Calculated properties

Compound, Case, Functional, Remark, Result
gaseous NbCl4(NHMe), name: tetrachloro(methylamido)niobium, PBE0-D3(BJ)//ωB97X-D3(BJ), not checked against measurements, vertical IP 9.81 eV; EA_vert 2.42 eV; AEA 2.78 eV; vertical detachment energy of the anion 3.02 eV
gaseous Si(GeH3)(OMe)3, name: (germyl)trimethoxysilane, r²SCAN-D4//ωB97X-D3(BJ), not checked against measurements, vertical IP 9.14 eV; first adiabatic ionization energy 8.26 eV
gaseous InMe(O2CH), name: (formato)(methyl)indium, ωB97M-V//ωB97X-D3(BJ), not checked against measurements, vertical IP 7.82 eV; first adiabatic ionization energy 6.73 eV; EA_vert 1.40 eV; AEA 1.90 eV; vertical detachment energy of the anion 2.35 eV
gaseous Ga(OEt)2, name: diethoxogallium, CCSD(T)//ωB97X-D3(BJ), not checked against measurements, vertical IP 8.05 eV; first adiabatic ionization energy 6.97 eV; EA_vert 1.66 eV; AEA 2.31 eV; vertical detachment energy of the anion 2.80 eV
gaseous MoCl2I, name: dichloroiodomolybdenum, PBE0-D3(BJ)//ωB97X-D3(BJ), not checked against measurements, vertical IP 8.79 eV; first adiabatic ionization energy 8.67 eV; AEA 2.58 eV
gaseous Ni(N2), name: (dinitrogen)nickel, PBE0-D3(BJ)//ωB97X-D3(BJ), not checked against measurements, vertical IP 7.05 eV; first adiabatic ionization energy 6.88 eV
gaseous ZnEt(SiMe3), name: ethyl(trimethylsilyl)zinc, PBE0-D3(BJ)//ωB97X-D3(BJ), not checked against measurements, vertical IP 7.77 eV; first adiabatic ionization energy 7.24 eV
gaseous MoCl2(NH2), name: amidodichloromolybdenum, PBE0-D3(BJ)//ωB97X-D3(BJ), not checked against measurements, vertical IP 8.58 eV; first adiabatic ionization energy 8.25 eV; EA_vert 0.87 eV; AEA 1.45 eV; vertical detachment energy of the anion 2.65 eV
gaseous Rh(allyl)(CO), name: (allyl)(carbonyl)rhodium, B2GP-PLYP-D3(BJ)//ωB97X-D3(BJ), not checked against measurements, vertical IP 7.80 eV; first adiabatic ionization energy 7.65 eV; EA_vert 0.72 eV; AEA 0.96 eV; vertical detachment energy of the anion 1.17 eV
gaseous Ir(hfac)(CO), name: carbonyl(hexafluoroacetylacetonato)iridium, B2GP-PLYP-D3(BJ)//ωB97X-D3(BJ), not checked against measurements, vertical IP 8.67 eV; first adiabatic ionization energy 8.54 eV; AEA 2.63 eV; vertical detachment energy of the anion 3.30 eV
gaseous SnH3Cl, name: chlorotrihydridotin, PBE0-D3(BJ)//ωB97X-D3(BJ), not checked against measurements, vertical IP 10.85 eV; first adiabatic ionization energy 10.49 eV; AEA 0.61 eV; vertical detachment energy of the anion 2.18 eV
gaseous W(PF3)2, name: bis(trifluorophosphine)tungsten, r²SCAN-D4//ωB97X-D3(BJ), not checked against measurements, vertical IP 7.68 eV; EA_vert 1.83 eV; AEA 2.12 eV; vertical detachment energy of the anion 2.36 eV
gaseous MnBr(CO)3, name: bromotricarbonylmanganese, B2GP-PLYP-D3(BJ)//ωB97X-D3(BJ), not checked against measurements; the double hybrid and the other functionals disagree, vertical IP 9.88 eV
gaseous ZrHF3, name: trifluorohydridozirconium, B2GP-PLYP-D3(BJ)//ωB97X-D3(BJ), not checked against measurements, vertical IP 11.61 eV; first adiabatic ionization energy 10.67 eV; AEA 0.50 eV; vertical detachment energy of the anion 1.43 eV
gaseous IrCp, name: (cyclopentadienyl)iridium, CCSD(T)//ωB97X-D3(BJ), not checked against measurements, vertical IP 6.52 eV; first adiabatic ionization energy 6.43 eV; EA_vert 1.15 eV; AEA 1.26 eV; vertical detachment energy of the anion 1.36 eV
gaseous RuCl2Br2, name: dibromodichlororuthenium, r²SCAN-D4//ωB97X-D3(BJ), not checked against measurements, vertical IP 8.85 eV; first adiabatic ionization energy 8.88 eV; EA_vert 2.73 eV; AEA 3.86 eV; vertical detachment energy of the anion 4.23 eV
gaseous AsH(NHMe)2, name: bis(methylamino)arsine, PBE0-D3(BJ)//ωB97X-D3(BJ), not checked against measurements, vertical IP 8.27 eV; first adiabatic ionization energy 7.70 eV
gaseous Zn(SH)2, name: bis(sulfanyl)zinc, r²SCAN-D4//ωB97X-D3(BJ), not checked against measurements, vertical IP 9.32 eV; first adiabatic ionization energy 9.18 eV; AEA 0.76 eV; vertical detachment energy of the anion 1.88 eV
gaseous TeOF2, name: difluorooxotellurium, ωB97M-V//ωB97X-D3(BJ), not checked against measurements, vertical IP 11.47 eV; first adiabatic ionization energy 11.00 eV; EA_vert 0.60 eV; vertical detachment energy of the anion 3.59 eV
gaseous NBr, name: nitrogen monobromide, CCSD(T)//ωB97X-D3(BJ), not checked against measurements, vertical IP 10.51 eV; first adiabatic ionization energy 10.34 eV; EA_vert 0.72 eV; adiabatic electron affinity (anion is a weakly bound complex of fragments) 1.32 eV; vertical detachment energy (VDE) of the anion as a loosely bound fragment complex 3.22 eV
gaseous MgCl(NMe2), name: chloro(dimethylamido)magnesium, B2GP-PLYP-D3(BJ)//ωB97X-D3(BJ), not checked against measurements, vertical IP 7.84 eV; first adiabatic ionization energy 7.58 eV; EA_vert 0.11 eV; AEA 0.76 eV; vertical detachment energy of the anion 1.46 eV
gaseous IrO2I2, name: diiododioxoiridium, r²SCAN-D4//ωB97X-D3(BJ), not checked against measurements; the double hybrid and the other functionals disagree, vertical IP 8.70 eV
gaseous Ta(NEt)H3, name: (ethylimido)trihydridotantalum, PBE0-D3(BJ)//ωB97X-D3(BJ), not checked against measurements, vertical IP 9.57 eV; first adiabatic ionization energy 9.13 eV; EA_vert 0.45 eV; AEA 0.68 eV; vertical detachment energy of the anion 1.03 eV
gaseous ScCl2(OEt), name: dichloro(ethoxo)scandium, r²SCAN-D4//ωB97X-D3(BJ), not checked against measurements, vertical IP 9.87 eV; first adiabatic ionization energy 9.50 eV; EA_vert 1.02 eV; AEA 1.25 eV; vertical detachment energy of the anion 1.47 eV
gaseous B(OH), name: hydroxoboron, ωB97M-V//ωB97X-D3(BJ), not checked against measurements, vertical IP 9.98 eV; first adiabatic ionization energy 9.73 eV
gaseous WHCl2, name: dichlorohydridotungsten, r²SCAN-D4//ωB97X-D3(BJ), not checked against measurements, vertical IP 8.26 eV; first adiabatic ionization energy 8.00 eV; EA_vert 1.43 eV; AEA 1.75 eV; vertical detachment energy of the anion 2.22 eV
gaseous Ge(SH), name: (sulfanyl)germanium, ωB97M-V//ωB97X-D3(BJ), not checked against measurements, vertical IP 7.33 eV; first adiabatic ionization energy 7.26 eV; EA_vert 0.74 eV; AEA 0.92 eV; vertical detachment energy of the anion 1.04 eV
gaseous BEt2, name: diethylboron, r²SCAN-D4//ωB97X-D3(BJ), not checked against measurements, vertical IP 7.20 eV; EA_vert -0.09 eV; AEA 0.08 eV; vertical detachment energy of the anion 0.27 eV
gaseous MoF2Cl3, name: trichlorodifluoromolybdenum, r²SCAN-D4//ωB97X-D3(BJ), not checked against measurements, vertical IP 9.33 eV; first adiabatic ionization energy 9.04 eV; EA_vert 3.12 eV; AEA 3.61 eV; vertical detachment energy of the anion 3.82 eV
gaseous AlCl3(NH3), name: amminetrichloroaluminium, CCSD(T)//ωB97X-D3(BJ), not checked against measurements, vertical IP 11.18 eV; first adiabatic ionization energy 10.45 eV; EA_vert 0.29 eV; AEA 0.43 eV; vertical detachment energy of the anion 0.48 eV
gaseous Ir(acac)3, name: tris(acetylacetonato)iridium, PBE0-D3(BJ)//ωB97X-D3(BJ), not checked against measurements, vertical IP 6.68 eV; first adiabatic ionization energy 6.51 eV
gaseous ZrClBr, name: bromochlorozirconium, PBE0-D3(BJ)//ωB97X-D3(BJ), "not a one-electron transition, so may not be a spectrum's first strong band", vertical IP 7.50 eV